compound	system	functional	remark	⁷¹Ga C_Q [MHz]
melt-quenched amorphous InGaZnO4 (quench rate 270 K/ps)	Ga atom (bonded to 4 O; 2.96 Å from the defect) at interstitial H (charge -1; as a hydroxyl; nearest metals Ga at 2.5 Å, Ga at 2.6 Å, Zn at 2.6 Å, Ga at 2.8 Å and Zn at 2.9 Å)	LAK on r2SCAN geometries	such values missed their lab check; a learned potential made the glass; it may ionize in a larger cell; metals trap two of the electrons, and in HSE06 such forms are almost never as stable as charge +1	16.6